Calculated properties

Q: What does HSE06-D3(BJ)//r²SCAN+rVV10 with a ωB97M-V cluster correction give for the etch step (*O)2Si(CH3)2 + HF(g) + HF(g) → (*O)SiF(CH3)2 + *OH + HF(g) (HF breaking the Si-O back bond, with a second HF as the proton's relay) on a-SiO2 (4.1 Si-CH3/nm²) (attack on the 1.65 Å bond of the Si with pre-reaction bonds to O (1.64, 1.65 Å) and C (1.84, 1.85 Å), in a cell of 1.45 nm²) (remark: not checked against measurements; one patch of a glass that a learned potential made; one site of one small amorphous model)?
A: The pre-reaction coadsorption energy of the two molecules (negative values indicate binding) is -0.83 eV.

Q: What does rev-vdW-DF2//r²SCAN+rVV10 give for the etch step (*Si)(*SiH)SiF2 + HF(g) + NH3(g) → (*SiH)SiF3 + *SiH + NH3(g) (HF breaking the Si-Si back bond, with NH3 as the proton's relay; once the site has reacted with 1 HF) on H/Si(110) at a coverage of one H on every top-layer Si atom (in-plane cell area of 1.25 nm²) (remark: not checked against measurements)?
A: The pre-reaction coadsorption energy of the two molecules (negative values indicate binding) is -0.96 eV, the net energy change from isolated reactants to isolated products is -1.81 eV, the E(adsorbed products) − E(separated reactants) is -2.06 eV and the energy required to desorb the volatile reaction product is 0.25 eV.

Q: What does r²SCAN+rVV10 give for the etch step (*N)3Si(NH2) + HF(g) + H2O(g) → (*N)3SiF + H2O(g) + NH3(g) (HF replacing NH2, with H2O as the proton's relay) on amorphous Si3N4 slab bearing 4.3 NH2 and 4.3 NH per square nanometer of surface (at the silicon atom originally bound to nitrogen at 1.72, 1.75, 1.77 and 1.77 Å, with the 1.72 Å bond being cleaved, 1.16 nm² slab model) (remark: not checked against measurements; one patch of a glass that a learned potential made; one site of one small amorphous model; the surface is metastable, as it has a lower form)?
A: The pre-reaction coadsorption energy of the two molecules (negative values indicate binding) is -1.69 eV.